Computed values

r2SCAN ΔSCF on r2SCAN+rVV10 geometries gives an F atom (bonded to Cl; F-Cl 1.66 Å) of intact adsorbed ClF3 on fluorinated (001) surface of monoclinic HfO2 with a bridging F coverage of 7.6 nm⁻² (areal coverage of 0.95 per square nanometer) (remark: not checked against measurements; one of several forms of this termination; the surface is metastable, as it has a lower form; at best metastable, as a reacted form is lower; less sure, as electrons probably drifted into a level that the hole pulls down) a F 1s CLS (ref. F bonded to Cl in ClF3 gas, heavy-neighbour distance 1.71 Å) of 0.45 eV and a final-state (screening) part of the F 1s shift (relative to F bonded to Cl in gaseous ClF3, 1.71 Å from its heavy neighbour) of -1.50 eV.